First-principles data

InGaNAs in R3m, #160 by PBE → lowest zone-center optical phonon frequency (negative if imaginary) 71.83 cm^-1
NbWSi4 in Cmmm, #65 by PBE → lowest zone-center optical phonon frequency (negative if imaginary) 161.9 cm^-1
Hf2W2N5 in C2/m by PET-OMat-S (machine-learned potential) → lowest zone-center optical phonon frequency (negative if imaginary) 68.80 cm^-1
WSiC2 in P3m1, #156 by PET-OMAD-S (machine-learned potential) → lowest zone-center optical phonon frequency (negative if imaginary) 127.7 cm^-1
ordered SrHf0.5Zr0.5O3 in I4/m, #87 by PBE → lowest zone-center optical phonon frequency (negative if imaginary) -82.55 cm^-1, relative permittivity ε_r (electronic contribution, averaged over directions) 4.492, mean long-wavelength refractive index 2.119, birefringence n_∥ − n_⊥ relative to the optic axis 0.031
Al2NP in P3m1, #156 by LDA → lowest zone-center optical phonon frequency (negative if imaginary) 144.3 cm^-1
Mn2SbBi in P-6m2, #187 by SevenNet-0 (machine-learned potential) → lowest zone-center optical phonon frequency (negative if imaginary) 77.85 cm^-1
HfTi2NbN4 in C2/m by PET-OMat-S (machine-learned potential) → lowest zone-center optical phonon frequency (negative if imaginary) 87.70 cm^-1
CaInAl2As in P3m1, #156 by PET-OMat-S (machine-learned potential) → lowest zone-center optical phonon frequency (negative if imaginary) 56.43 cm^-1
CoPt2Ni in Pmmm, #47 by EAM (force field) → lowest zone-center optical phonon frequency (negative if imaginary) 72.97 cm^-1
CdHgZnS3 in P3m1, #156 by PET-MAD-S 1.6 (machine-learned potential) → lowest zone-center optical phonon frequency (negative if imaginary) 27.21 cm^-1
Ti2TaMo3 in Cmmm, #65 by PET-OMAD-S (machine-learned potential) → lowest zone-center optical phonon frequency (negative if imaginary) 56.77 cm^-1